Simulation summary

- Mg14CrVO16 (space group Pmmm): r2SCAN+U average volume of magnesium atoms by Bader partitioning 4.5 Å3, average volume of chromium atoms by Bader partitioning 9.1 Å3, average volume of vanadium atoms by Bader partitioning 9.1 Å3, average volume of oxygen atoms by Bader partitioning 13.8 Å3
- SmCu₂Ge₂ (space group I4/mmm): DFT-r2SCAN average volume of samarium atoms by Bader partitioning 18.5 Å3, average volume of copper atoms by Bader partitioning 14.1 Å3, average volume of germanium atoms by Bader partitioning 19.3 Å3